DFT results

Formula; Symmetry; Theory; Minimum distance from Br to its nearest neighbors [Å]; d_max from Br to its first coordination shell [Å]
WCl3Br; C2/m; r²SCAN+D3(BJ); 2.658; 2.658